NiSiO3 (R-3) by r2SCAN meta-GGA → formation energy -2.19 eV/atom
CsNb6O5(BO3)2 (P-3m1) by r2SCAN meta-GGA → formation energy -2.38 eV/atom
NaLa2Sb2Se2I (P4/nmm) by r2SCAN+rVV10 → formation energy -1.65 eV/atom
YNi11Si (C2/m) by r2SCAN meta-GGA → formation energy -0.24 eV/atom
Th2Ru2In (P4/mbm) by DFT (PBEsol) → formation energy -0.42 eV/atom
HgIn2Se4 (I-42m) by r2SCAN+rVV10 → formation energy -0.58 eV/atom
W17GaP2 (P4/mmm) by r2SCAN meta-GGA → formation energy 0.01 eV/atom
CsNO3 (Pnma) by r2SCAN+rVV10 → formation energy -1.14 eV/atom; vs experiment: CsNO3 (P31): formation enthalpy -121.14 kcal/mol (298 K)
K4CaF6 (R-3c) by r2SCAN meta-GGA → formation energy -3.26 eV/atom
K3AgMg4(PO4)4·4H2O (P1) by r2SCAN meta-GGA → formation energy -2.14 eV/atom
NaScHfSe4 (P2_1/m) by r2SCAN meta-GGA → formation energy -1.72 eV/atom
InTaSe3 (Pnma) by r2SCAN meta-GGA → formation energy -0.72 eV/atom